| crystal | space group | case | method | remark | formation energy [eV] |
|---|---|---|---|---|---|
| monoclinic Ti5Mo5Ge3Si3 | Cm | neutral antisite molybdenum on the titanium sublattice (next to 3 Ge, 1 Mo and 2 Si), 32-atom cell, from the pure elements | SevenNet-l3i5 (machine-learned potential) | - | 1.07 |
| tetragonal Fe2RhPd9 | P4/mmm | neutral antisite palladium on the rhodium sublattice, 48-atom cell, from the pure elements | r2SCAN | - | -0.56 |
| triclinic Hf4TaSSe9 | P1 | neutral selenium monovacancy (site 8 of 9), 30-atom cell, from the pure elements | HSE06+D3(BJ) | doubtful: it includes the strain energy of another functional's geometry | 2.80 |
| tetragonal HfRh2Ga | P4/mmm | neutral antisite hafnium on the rhodium sublattice, 32-atom cell, from the pure elements | PET-OMat-S (machine-learned potential) | - | 2.46 |
| tetragonal MgYSn2 | I4/mmm | neutral tin self-interstitial, 36-atom cell, from the pure elements | r2SCAN+rVV10 | doubtful: it includes the strain energy of another functional's geometry | 1.59 |
| RbZn4P3 | R-3m | neutral P vacancy (4-fold site), 32-atom cell, from the pure elements | HSE06 | doubtful: it includes the strain energy of another functional's geometry | 2.30 |
| tetragonal Ti2WIn | P4/mmm | neutral indium monovacancy, 32-atom cell, from the pure elements | PET-OMat-S (machine-learned potential) | - | 2.20 |
| tetragonal PdAu9Ag2 | P4/mmm | neutral gold monovacancy (site 3 of 4), 24-atom cell, from the pure elements | vdW-DF2 | doubtful: it includes the strain energy of another functional's geometry | -0.74 |
| orthorhombic Y4PtAl3 | Pmm2 | neutral aluminum monovacancy (site 2 of 3), 32-atom cell, from the pure elements | HSE06 | doubtful: it includes the strain energy of another functional's geometry | 2.04 |
| triclinic Sb6SSe3Te5 | P1 | neutral tellurium self-interstitial, 30-atom cell, from the pure elements | r2SCAN+D3(BJ) | - | 1.49 |
| Pt4Cu2Al9 | P3m1 | neutral Pt vacancy (site 3 of 4), 45-atom cell, from the pure elements | BEEF-vdW | doubtful: it includes the strain energy of another functional's geometry | 2.90 |
| monoclinic Ge3Si | Pm | neutral silicon monovacancy (site 3 of 4), 64-atom cell, Si-rich | r2SCAN+rVV10 | doubtful | 2.58 |
| tetragonal BaZn2GaP | I4mm | neutral phosphorus monovacancy, 25-atom cell, from the pure elements | r2SCAN | - | 2.17 |
| monoclinic Zn2Si3O8 | C2/m | neutral oxygen monovacancy (next to 1 Si), 39-atom cell, from the pure elements | r2SCAN | - | 4.35 |
| monoclinic Zn4S3Te | Cm | neutral tellurium monovacancy (site 1 of 2), 32-atom cell, from the pure elements | PBEsol | - | 2.54 |
| monoclinic Sn2GeSi | Cm | neutral silicon monovacancy (site 3 of 3), 24-atom cell, from the pure elements | optB88-vdW | doubtful: it includes the strain energy of another functional's geometry | 1.06 |